First-principles data

Compound, System, Theory, Remark, "In 3d binding energy shift scatter (1σ, 23 sites where the selected atom is In) [eV]"
non-crystalline In-Ga oxide of metal composition In:Ga = 1:5, metal with a share of the trapped electrons at interstitial H (charge -1; with two electrons trapped on metals), LAK ΔSCF on r²SCAN geometries, not checked against measurements; a learned potential made the glass; some sites may ionize in a larger cell; most sites include a lasting rearrangement of the glass; most sites are probably less stable than at charge +1, 0.20